Calculated properties

Q: What does r2SCAN give for one Cl atom captured by the Mo monovacancy in trimolybdenum silicide [Pm-3n] (6 Mo and 3 Si around the chlorine atom)?
A: The shortest Cl-Mo distance is 2.37 Å, the shortest Cl-Si distance is 2.50 Å and the distance of Cl from the nearest ideal Mo site (a vacated one) is 0.71 Å.